amorphous In-Zn oxide (In:Zn = 1:3), Zn atom (bonded to 4 O; 3.35 Å from the defect) (the lower in coupling of 2 such) at an O vacancy holding one H (charge +1; as H on metal; the missing O was bonded to 4 Zn; nearest metals Zn at 1.7 Å, Zn at 2.0 Å, Zn at 2.4 Å, Zn at 2.6 Å and Zn at 3.4 Å); HSE06 on r2SCAN geometries (remark: such values missed their lab check; a learned potential made the glass; includes a lasting rearrangement of the glass); quadrupole coupling C_Q of ⁶⁷Zn: 12.5 MHz
*N2O → *N2 + *O over Rh(111); non-spin-polarized r2SCAN+rVV10//rev-vdW-DF2 (remark: the same calculation in rev-vdW-DF2 missed its lab check; these minima needn't be the lowest); forward barrier from the local minimum just before the transition state: 0.105 eV; reverse barrier from the local minimum just after the transition state: 2.964 eV
Mn at the Σ17 (410)[001] symmetric tilt grain boundary in fcc Cu, substituting for Cu, 3.79 solute atoms per nm²; r²SCAN; shortest Mn-Cu distance: 2.63 Å; Bader charge of the Mn solute: 0.82 e; expansion normal to the boundary, relative to the clean one: 0.06 Å; magnetic moment of the Mn solute: 4.18 μB
neutral Mg atom interacting with a neutral Bi atom in vacuum, lowest electronic state found, relative to the separate atoms; scalar-relativistic MP2 (remark: not checked against measurements; lacks spin-orbit coupling, which matters here); interaction energy (1 Å apart): 132.0 eV; interaction energy (1.1 Å apart): 85.93 eV; interaction energy (1.2 Å apart): 57.31 eV; interaction energy (1.3 Å apart): 39.11 eV; interaction energy (1.4 Å apart): 27.20 eV; interaction energy (1.5 Å apart): 19.06 eV
beta-Si3N4, Ag_i defect; r²SCAN (remark: may be far off, from a poor partition); Bader charge of the Ag atom (defect charge +1): 0.54 e; Bader charge of the Ag atom (defect charge 0): 0.02 e; Bader charge of the Ag atom (defect charge -1): -0.49 e; Bader charge of the Ag atom (defect charge -3): -0.38 e
monoclinic ZrO2 [P21/c, monoclinic], Te_O defect, on the O site with 4 Zr neighbours at a mean 2.21 Å, net spin 0 μB at charge +6 and 1 μB at charge +5; HISS (remark: it has rearranged away from the named sites; one charge is never the lowest (negative U); an unsure charge correction; such values missed their lab check); vertical emission energy if radiative (electron capture at charge +6): 1.56 eV; vertical photoionization energy (electron release from charge +5): 5.91 eV
a-In–Ga–Zn–O with cation ratio In:Ga:Zn = 2:1:1, In atom (bonded to 4 O; to 5 O without the defect; 3.45 Å from the defect) at an O vacancy holding two H (charge 0; as two H on metals; the missing O was bonded to 2 Ga and 1 Zn; nearest metals Ga at 1.9 Å, Zn at 1.9 Å, Ga at 2.2 Å, Ga at 2.8 Å and In at 3.6 Å); r²SCAN (remark: such values missed their lab check, which had only other elements; a learned potential made the glass; includes a lasting rearrangement of the glass); quadrupole coupling C_Q of ¹¹⁵In: -220 MHz; field-gradient asymmetry η: 0.09
Si-terminated bare CoSi2(111) surface (outermost trilayer Si-Co-Si), Cl atom (bonded to Si; one of 2 alike) of intact adsorbed SiCl2, coverage 0.91 per nm²; RPBE ΔSCF on r2SCAN+rVV10 geometries (remark: not checked against measurements); core-level Cl 2p3/2 binding-energy shift (relative to Cl bonded to Si in gaseous SiCl2, after adding the adsorbate-free surface's work function): -2.05 eV